With HSE06, we obtain for a (100) film of YAuCuSi₂ (around 10 angstroms thick, outermost gold swapped out for silver) a work function Φ of 4.19 eV. With r2SCAN, we obtain for the (010) surface of Cs2ZnSi (space group Cmcm) (7.8 Å film) a work function Φ of 1.49 eV. With MS-B86bl, we obtain for the (112̄0) facet of W₂MoCrN₄ (space group P6̄m2) (7.0 Å thin film) a work function Φ of 4.23 eV. With r2SCAN, we obtain for a (100) film of PtZn3 (about 8 Å thick) (remark: doubtful) a work function Φ of 4.52 eV. Calculations on the (110) facet of half-Heusler ZrRuSb (11.1 Å thin film) with TM yield a work function Φ of 3.90 eV. With r2SCAN, we obtain for the (010) facet of IrCoNiAl₃ (space group Amm2) (8.2 Å thin film) a work function Φ of 4.88 eV. With PBEsol, we obtain for the (100) facet of Ru₄Rh₅ (space group I4/mmm) (8.0 Å thin film) a work function Φ of 4.54 eV. With r2SCAN, we obtain for the (001) facet of MoNiB₂ (space group Pnma) (8.9 Å thin film) a work function Φ of 4.53 eV. With PBEsol, we obtain for chlorine on the sulfur site (Cl_{S}) (site 3 of 3) in a sheet of In₂S₃ (indium(III) sulfide) (1/12 substitution) (remark: doubtful) a work function Φ of 4.39 eV. Calculations on the (010) facet of Ba₄TeI₄ (space group C2/m) (4.9 Å thin film) with PBEsol yield a work function Φ of 2.28 eV. With r2SCAN, we obtain for the (100) surface of BaRuZnP (space group P4/nmm) (4.0 Å film) a work function Φ of 3.27 eV. Calculations on the (112̄0) facet of Ir₂Co₅ (space group R3̄m) (3.9 Å thin film) with optB88-vdW yield a work function Φ of 4.41 eV. Calculations on the (10-10) surface of Y3PtPd2Sn3 (space group P-62m) (19.3 Å film) with BEEF-vdW yield a work function Φ of 3.46 eV. With WC, we obtain for the (100) facet of V₄Pd (space group Fmmm) (9.2 Å thin film) a work function Φ of 3.55 eV. Calculations on the (010) facet of ordered ScSe₀.₈S₀.₂ (space group Immm) (10.7 Å thin film) with r2SCAN yield a work function Φ of 3.06 eV. Calculations on the (101̄0) facet of Y₃AuAl₃Ge₂ (space group P6̄2m) (12.1 Å thin film) with r2SCAN+SOC yield a work function Φ of 2.87 eV. Calculations on a (100) film of Hf₂In₅ (film thickness ~10 Å) with rev-vdW-DF2 yield a work function Φ of 4.00 eV. With vdW-DF3-opt1, we obtain for the (100) facet of BaSc₂As₂ (space group I4/mmm) (6.6 Å thin film) a work function Φ of 3.55 eV. Calculations on the (010) facet of NbVMo₂B₄ (space group Amm2) (4.7 Å thin film) with r2SCAN yield a work function Φ of 4.19 eV. With PBEsol, we obtain for the (010) facet of NbCo₂B₂ (space group Cmc2₁) (14.2 Å thin film) a work function Φ of 4.53 eV. With r2SCAN, we obtain for the (110) facet of Pt₄Pd₄Zn (space group I4/mmm) (5.8 Å thin film) a work function Φ of 5.17 eV. With GAM, we obtain for the (10-10) surface of TiMn2O6 (space group P-31m) (16.5 Å film) (remark: not the ground state) a work function Φ of 5.72 eV. With r2SCAN, we obtain for the (10-10) surface of CaPtAl (space group P-62m) (17.8 Å film) a work function Φ of 2.70 eV. With vdW-DF3-opt1, we obtain for the (100) facet of La₂NiGaSi₂ (space group Imm2) (8.3 Å thin film) a work function Φ of 3.52 eV. With r2SCAN+SOC, we obtain for the (101) surface of Sc3Au2Cu (space group P4/mmm) (6.3 Å film) a work function Φ of 3.45 eV. Calculations on the (0001) facet of Ti₄Mo₃ (space group R3̄m) (12.8 Å thin film) with PBEsol yield a work function Φ of 4.05 eV. Calculations on the (110) surface of HfAu5 (space group C2/m) (14.4 Å film) with r2SCAN yield a work function Φ of 5.00 eV. Calculations on the (110) facet of TaPt₂ (space group I4/mmm) (4.8 Å thin film) with PBEsol yield a work function Φ of 4.86 eV. Calculations on the (010) facet of HfIn₂ (space group Cmmm) (13.5 Å thin film) with HSE06 yield a work function Φ of 3.85 eV. Calculations on the (112̄0) facet of Pt₂AgCu₄ (space group R3m) (6.7 Å thin film) with PBEsol yield a work function Φ of 4.71 eV. Calculations on the (010) facet of CrRu₅ (space group Cm) (8.0 Å thin film) with r2SCAN yield a work function Φ of 4.33 eV. Calculations on a (100) film of HfTi₂O (approximately 9 Å thick, indexed in the ordered unit cell, with Ge on the outermost Ti sites) with r2SCAN yield a work function Φ of 4.39 eV.